First-principles data

triclinic ordered Mg<sub>0.2</sub>Cd<sub>0.6</sub>Hg<sub>0.2</sub>Se<sub>0.2</sub>Te<sub>0.8</sub> [P1, no. 1] / HSE06 (remark: doubtful: it includes the strain energy of another functional's geometry) / energy of mixing from Cd4HgSeTe4 and Mg4HgSeTe4 in the I-4 structure 0.549 meV/atom
zinc blende manganese mononitride, Co dopant on a Mn site, 1 in 16 / PBEsol / lattice constant a 4.207 Å / mean distance from the doped site to its 4 nearest neighbours 1.863 Å / change in volume per atom 0.015 %
tetragonal Ni<sub>4</sub>HfP<sub>2</sub> [P4<sub>2</sub>/mnm, no. 136], (0 0 1) slab, 3.5 Å film / r2SCAN / mean distance to the nearest neighbour 2.261 Å / distance between the film's outermost nuclei 2.117 Å / shortest distance between two atoms 2.205 Å
rhombohedral LuYO<sub>3</sub> [R3c, no. 161] / PBEsol / volume 13.8 Å³/atom